First-principles data

With HSE06, we obtain for Tl₂MnSiSe₄ (100) (I4̄2m, tetragonal) (7.9 Å film) (remark: not the ground state) a maximum local spin moment of 4.555 μ_B.
Calculations on Li₂RuBr₆ (R3̄, rhombohedral) with r²SCAN+rVV10 yield a maximum local spin moment of 1.430 μ_B.